We ran r2SCAN meta-GGA on iridium in P42/mnm, tetragonal and found that its ρλ along the worst axis is 6.83 ×10⁻¹⁶ Ω m².

We ran r2SCAN meta-GGA on Na6IrO8 in P-1, triclinic and found that its mean net atomic charge of Na from Bader analysis is 0.88 e, its mean net atomic charge of Ir from Bader analysis is 2.41 e and its mean net atomic charge of O from Bader analysis is -0.96 e.

We ran r2SCAN+rVV10 on C10H3Cl6NO in P21 and found that its energy separation ΔE to the next valence band is 0.17 eV.

When Ga4Ir2RuCa in R-3m, rhombohedral is calculated with r2SCAN meta-GGA, the average Bader volume of Ca is 14.1 Å3, the average Bader volume of Ru is 15.6 Å3, the average Bader volume of Ir is 23.8 Å3 and the average Bader volume of Ga is 14.1 Å3.

When Ir2Ni3 in R-3m, rhombohedral is calculated with r2SCAN meta-GGA, the Ni-3d N(EF) per eV per Ni atom is 1.03 and the Ir-5d N(EF) per eV per Ir atom is 0.91.

We ran r2SCAN meta-GGA on Ir2VTi3 in Pmmm, orthorhombic and found that its N(EF) is 0.63 per eV per atom.

When Sn7Sc3 in Cmmm, orthorhombic is calculated with r2SCAN meta-GGA, the Sc-3d N(EF) per eV per Sc atom is 0.51, the Sn-5s N(EF) per eV per Sn atom is 0.054 and the Sn-5p N(EF) per eV per Sn atom is 0.21.

We ran r2SCAN meta-GGA on YBaON in Pca21, orthorhombic and found that its nearest-neighbour Y–O distance is 2.24 angstrom, its nearest-neighbour Y–N distance is 2.27 angstrom and its nearest-neighbour Ba–N distance is 2.60 angstrom.